Computed values

Calculations on the band of the O-H stretch of OH bonded to Si (2 modes per cell) at the reacting site before the step O-H* + Si(nPr)(OMe)3 → O-Si(nPr)(OMe)2* + MeOH on amorphous SiO2 with 4.1 OH/nm² (slab model with a cell area of 1.5 nm²) with rev-vdW-DF2 (remark: such values missed their lab check in r2SCAN+rVV10; one small patch, and a learned potential made the glass) yield a harmonic vibrational frequency (intensity-weighted average) of 3717 cm⁻¹.
Calculations on the band of the wag of CH2 bonded to C and Si (mixed with the rock of CH3 bonded to C; one mode per cell) at the reacting site after the step Si-H* + Si(nPr)(OMe)3 → Si-Si(nPr)(OMe)2* + MeOH on Si(100)-(2×1)-H phase with all dimers doubly occupied as H–Si–Si–H (slab model with a cell area of 1.2 nm²) with r2SCAN+rVV10 (remark: the product may have lower forms) yield a harmonic frequency ω of 1209 cm⁻¹ and a harmonic band position after H → D exchange of 1008 cm⁻¹.
With r2SCAN+rVV10, we obtain for the band of the N-H stretch of NH bonded to two Si (one mode per cell) at the reacting site after the step N-HfCl3* + NH3 → N-HfCl2(NH2)* + HCl (earlier: HfCl4 binds at N-H and loses Cl as HCl) on β-Si3N4(0001) with NH2 and NH coverages of 6.0 and 6.0 nm⁻² (slab model with a cell area of 1.5 nm²) (remark: such values missed their lab check in r2SCAN+rVV10; the product may have lower forms) a harmonic frequency ω of 3461 cm⁻¹, an anharmonic wavenumber estimated from a Morse potential of 3295 cm⁻¹ and a harmonic band position after H → D exchange of 2529 cm⁻¹.
Calculations on the band of the umbrella of SiH3 bonded to Si (one mode per cell) at the reacting site after the step SiH4(g) → SiH3* + H* (at an atom of a step's edge and the lower terrace's nearest (bare Si and bare C); with very narrow terraces) on otherwise H-covered 4H-SiC(000-1) with bilayer steps (slab model with a cell area of 2.6 nm²) with GGA-PBEsol (remark: the product may have lower forms) yield a harmonic frequency ω of 834 cm⁻¹.
Calculations on a fluorine–carbon defect pair (F_{O}–C_{Al}) in alpha-aluminum(III) oxide in R-3c (charge +2, C1 symmetry, local vibrational mode: the highest of 3) with HSE06 at r2SCAN's lattice (remark: its lab check passed, but had no case like this) yield a harmonic frequency ω of 1452 cm⁻¹.
With PBEsol at r2SCAN's lattice, we obtain for a hydrogen–fluorine defect pair (H_{i}–F_{O}) in zircon-type ZrSiO4 (charge -1, C1 symmetry, local vibrational mode: the 2nd highest of 4, a bend or wag of H across its bond to Si) a harmonic frequency ω of 1261 cm⁻¹.
With RPBE at r2SCAN's lattice, we obtain for C on O's site next to Y on Hf's site in monoclinic HfO2 in P21/c (charge 0, at a 3-fold site of O, C1 symmetry, local vibrational mode: the only one) (remark: its lab check passed, but had no case like this) a harmonic frequency ω of 872 cm⁻¹.
Calculations on gaseous NiClBr (name: bromochloronickel) with ωB97X-D3(BJ) yield a harmonic vibrational frequency of mode 1 of 4 (ascending order) of 68 cm⁻¹, a harmonic vibrational frequency of mode 2 of 4 (ascending order) of 69 cm⁻¹, a harmonic vibrational frequency of mode 3 of 4 (ascending order) of 278 cm⁻¹ and a harmonic vibrational frequency of mode 4 of 4 (ascending order) of 486 cm⁻¹.